Simulation summary

We ran HSE06 on kesterite Cu2ZnSnS4 (8 GPa) and found that its dilatation ΔV/V is -8.608 %.

When ordered PbNb0.5Ta0.5O3 in P4/mmm, No. 123 (8 GPa) is calculated with r2SCAN, the dilatation ΔV/V is -3.650 %.

When Ti3Ni4 in R-3 (at 9 GPa) is calculated with r2SCAN, the dilatation ΔV/V is -4.428 %.

When Nb4Ta3Mo2 in P-3m1, No. 164 (8 GPa) is calculated with r2SCAN, the dilatation ΔV/V is -3.606 %.

When Pt2Al3 in P63/mmc, No. 194 (6 GPa) is calculated with r2SCAN, the dilatation ΔV/V is -3.779 %.

When ordered Cd0.75Zn0.25S0.75Te0.25 in P3m1, No. 156 (4 GPa) is calculated with HSE06, the dilatation ΔV/V is -6.343 %.

When InGa2BSb4 in R3m, No. 160 (4 GPa) is calculated with r2SCAN, the dilatation ΔV/V is -6.116 %.

We ran HSE06+D3 on ordered In0.125Ga0.875Se0.625S0.375 in P3m1, No. 156 (3 GPa) and found that its dilatation ΔV/V is -8.547 %.

We ran r2SCAN on Ti3Pd5 in P4/mmm, No. 123 (10 GPa) and found that its dilatation ΔV/V is -4.907 %.

We ran HSE06 on Be8CoIrAl2 in P-4m2, No. 115 (6 GPa) and found that its dilatation ΔV/V is -3.117 %.

When Kr in P63/mmc (at 1 GPa) is calculated with HSE06+D3, the dilatation ΔV/V is -22.89 %.

When Sb2S3 in R-3c (at 1.5 GPa) is calculated with HSE06, the dilatation ΔV/V is -9.865 %.

When TiMo3S2Te6 in P3m1 (at 1.5 GPa) is calculated with r2SCAN+rVV10, the dilatation ΔV/V is -3.469 %.

When TiMoCo6 in P-6m2, No. 187 (4 GPa) is calculated with r2SCAN, the dilatation ΔV/V is -1.455 %.

When TiMoSi6C8 in R3m, No. 160 (5 GPa) is calculated with r2SCAN, the dilatation ΔV/V is -2.197 %.

When NaScAg2Cl6 in R3 (at 1.5 GPa) is calculated with HSE06, the dilatation ΔV/V is -4.551 %.

We ran r2SCAN on Mn7Pd9 in I4/mmm (at 6 GPa) (remark: not the ground state) and found that its dilatation ΔV/V is -3.658 %.

When YNbSe4 in I41/a (at 2 GPa) is calculated with HSE06, the dilatation ΔV/V is -3.119 %.

When tetragonal perovskite SrRuO3 in I4/mcm, No. 140 (3 GPa) is calculated with r2SCAN, the dilatation ΔV/V is -1.543 %.

When C4H6N4O4 in R-3, No. 148 (4 GPa) is calculated with r2SCAN+D3(BJ), the dilatation ΔV/V is -12.13 %.

When Ni2AuSn4 in R-3m, No. 166 (8 GPa) is calculated with r2SCAN, the dilatation ΔV/V is -6.425 %.

When MgMnTeO6 in P312, No. 149 (2 GPa) is calculated with PBEsol (remark: not the ground state), the dilatation ΔV/V is -1.566 %.

We ran r2SCAN on Mn2IrCo2PdGa2 in P-4m2, No. 115 (4 GPa) and found that its dilatation ΔV/V is -2.146 %.

We ran PBEsol on CrMoN2 in P4/mmm (at 9 GPa) and found that its dilatation ΔV/V is -2.689 %.

When Ta3Nb4C2N5 in R3m, No. 160 (12 GPa) is calculated with r2SCAN, the dilatation ΔV/V is -3.477 %.

When stannite-type Cu2HgSnS4 (4 GPa) is calculated with r2SCAN, the dilatation ΔV/V is -4.867 %.

When La2Ir3RhGe4 in P-4m2, No. 115 (5 GPa) is calculated with r2SCAN, the dilatation ΔV/V is -2.926 %.

When ordered Ge0.5Sn0.5S0.5Te0.5 in P4/mmm, No. 123 (4 GPa) is calculated with r2SCAN, the dilatation ΔV/V is -6.392 %.

When BaPbTiNbO6 in I4/mmm, No. 139 (1.5 GPa) is calculated with r2SCAN, the dilatation ΔV/V is -0.794 %.

We ran r2SCAN on IrAlO4 in I41md (at 5 GPa) and found that its dilatation ΔV/V is -1.843 %.

We ran r2SCAN on CaMgNiGa2 in P4/mmm (at 3 GPa) and found that its dilatation ΔV/V is -4.093 %.

We ran r2SCAN on ordered Sc0.4In0.2Ga0.4N in R3m, No. 160 (6 GPa) and found that its dilatation ΔV/V is -2.602 %.